Crystal & Symmetry & System & Theory & Remark & Result \\
\hline
Ba3La2V5O15 & P4/mmm, No. 123 & - & DFT (r2SCAN) & the magnetic order is undecided & largest atomic moment 1.17 μB; magnetisation 0.00 T; size of the spin polarisation at Fermi level 0.00 % \\
Th2NiC2 & I4/mmm & - & DFT (r2SCAN) & - & bulk modulus 138 GPa \\
Ba2NiIrO6 & Fm-3m, No. 225 & - & r2SCAN+U & - & bulk modulus 143 GPa \\
YFe5CoNi3Si4 & Ima2, No. 46 & - & DFT (r2SCAN) & - & largest atomic moment 2.53 μB; magnetisation 0.00 T; size of the spin polarisation at Fermi level 0.00 %; lead of parallel spins over the best other order -16 meV per magnetic atom \\
FeNi3 & I4/mmm, No. 139 & - & DFT (r2SCAN) & - & magnetisation μ0M in r2SCAN 1.38 T; self-consistent anisotropy field in r2SCAN -0.9 T; self-consistent bound on the energy product in r2SCAN 0 kJ/m³; self-consistent magnetic hardness κ in r2SCAN 0.00 \\
Sc2SnSiSe6 & C2/c & - & r2SCAN+rVV10 & - & density 4.35 g/cm³; energy above competing phases 16 meV/atom; cohesive energy 4.51 eV/atom \\
PaSc3OsPt3Sb4 & R3m, No. 160 & - & DFT (r2SCAN) & - & energy of formation -1.04 eV per atom \\
Y2In3N5 & R-3m, No. 166 & - & DFT (r2SCAN) & - & net moment 0.00 μB per atom \\
MnCoAsF & Pm & - & r2SCAN+rVV10 & the magnetic order is undecided & largest atomic moment 4.35 μB; magnetisation 0.27 T; size of the spin polarisation at Fermi level 20 %; lead of parallel spins over the best other order -20 meV per magnetic atom \\
BaZrNbSe5 & P-1, No. 2 & - & DFT (r2SCAN) & - & volume 29.3 Å³ per atom \\
L12 Ni3Ge & Pm-3m & double counting: fixed, bands: r2scan, kelvin: 600 & r2SCAN+DMFT at 600 K with a fixed double counting & - & magnetic ions' share of the states at the poorer edge of the gap by DMFT, taken as 0 if there is no gap or a wide band sets it 0.00 % \\
PbSnTe2 (10-17) & R-3m, No. 166 & - & r2SCAN+rVV10 & - & surface energy 0.38 J/m² \\
Nb4Tc2O15 & P-1, No. 2 & - & DFT (r2SCAN) & - & net moment 0.00 μB per atom \\
ZrSi3 & Cmcm & - & DFT (r2SCAN) & - & volume 16.6 Å³ per atom \\
AlHfO2(BO3) & P-1, No. 2 & - & DFT (r2SCAN) & - & net moment 0.00 μB per atom \\
Rb8Sr6Lu6SnTe7O42 & P-1 & - & hybrid DFT (HSE06) & - & calculated band gap 3.62 eV \\
ScFeGe & Pnnm, No. 58 & - & DFT (r2SCAN) & - & volume 16.4 Å³ per atom \\
TiIrO4 & Cmmm, No. 65 & - & DFT (r2SCAN) & - & volume 10.5 Å³ per atom \\
Cs4PtAu2 & I-42d, No. 122 & - & HSEsol & - & volume 40.4 Å³ per atom \\
GaTiN & Pmmn, No. 59 & without spin polarization & DFT (r2SCAN) & - & density 5.68 g/cm³; cohesive energy 5.35 eV/atom; states at Fermi level 0.379 per eV per atom \\
Cu3ZnO4 & C222, No. 21 & - & DFT (r2SCAN) & - & largest atomic moment 0.61 μB; magnetisation 0.00 T; lead of parallel spins over the best other order -36.4 meV per magnetic atom \\
Hf6MnBi2 & P-62m & - & DFT (r2SCAN) & - & bulk modulus 109 GPa \\
V5Mn2Zn3 & Pmm2 & - & DFT (r2SCAN) & - & net moment 0.07 μB per atom \\
Mg11V5O16 & P4/mmm, No. 123 & - & r2SCAN+U & - & volume 9.6 Å³ per atom \\